- monoclinic HfO2 (No. 14), strontium–magnesium defect pair (Sr_Hf–Mg_Hf): r2SCAN meta-GGA (remark: the host may rearrange around Mg_Hf–Sr_Hf(0); the host may rearrange around Sr_Hf(0)) binding energy (positive if they attract) (Mg_Hf(0) + Sr_Hf(0) → Mg_Hf–Sr_Hf(0)) 1.30 eV
- B33 TiNi (No. 63), dilute-limit V incorporation: r2SCAN meta-GGA (remark: it replaces Ti; with a chemical potential of -0.27 eV for the replaced atom) heat of solution from its element 0.47 eV
- tetragonal Ba3TiS5 (No. 140), substitutional lanthanum on the barium site (La_Ba), site 8h at 0.16 0.66 0, in the growth that favours it most: r²SCAN+rVV10 with HSE06 band edges (remark: further charges may be stable) formation energy with Fermi level at valence band top (charge +1) -1.40 eV
- rhombohedral Ge2TeSe (No. 160), substitutional gallium on the germanium site (Ga_Ge), site 3a at 0 0 0.17, in the growth that favours it most: r²SCAN+rVV10 with HSE06 band edges formation energy with Fermi level at valence band top (charge 0) 0.80 eV, formation energy with Fermi level at valence band top (charge -1) 0.81 eV
- orthorhombic Sr2ZnP2 (No. 36), missing zinc atom (v_Zn): r²SCAN+rVV10 with HSE06 band edges zero phonon line (electron capture at charge +2) 1.17 eV, relaxation energy (electron capture at charge +2) 0.32 eV, mean phonon energy (electron capture at charge +2) 20 meV, lower bound on the Huang Rhys factor (electron capture at charge +2) 16.0, classical barrier to nonradiative capture (electron capture at charge +2) 0.56 eV, emission peak if radiative (electron capture at charge +2) 0.85 eV
- (001)-oriented monoclinic La3BiAsO surface (No. 11), Bi termination above La: r²SCAN+rVV10 work function 3.4 eV
- Ba2ZnSi2O7 (C2/c), (001) surface, ending in O over Ba and SiO, from the bulk band edges: r2SCAN meta-GGA ionization energy 6.3 eV
- monoclinic BiAtCl2 (No. 12): HSE06 hybrid DFT theoretical layer band gap 3.35 eV